At the r2SCAN+rVV10 level, the reaction Hf(NMe2)4 → C8H23HfN4* + H* (by C-H scission; Hf(NMe2)4 = tetrakis(dimethylamido)hafnium) at a full inhibitor layer of CF3C2H4SH (bound by CF3C2H4SH → C3H4SF3* + ½ H2; 6.1 per nm²), less one molecule per cell, on bare W(110) (1.48 nm² cell) (remark: the reference layer relaxed to a lower form) shows a reacting C-H distance at the transition state of 1.68 Å, a reacting H-W distance at the transition state of 2.19 Å and a reacting C-W distance at the transition state of 3.78 Å.
According to r2SCAN+rVV10, the reaction Ru(EtCp)2 → C14H17Ru* + H* (by C-H scission; Ru(EtCp)2 = bis(ethylcyclopentadienyl)ruthenium) at a full inhibitor layer of (3-aminopropyl)triethoxysilane (bound by APTES → SiC9H22NO3* + ½ H2; 1.3 per nm²) on bare (0001) face of ruthenium (1.57 nm² cell) (remark: the inhibitors move aside, over an unknown barrier) has a reacting C-H distance at the transition state of 1.50 Å, a reacting H-Ru distance at the transition state of 1.68 Å and a reacting C-Ru distance at the transition state of 2.10 Å.